crystal; functional; bulk modulus K [GPa]
half-Heusler ThRhSb; r²SCAN+rVV10; 124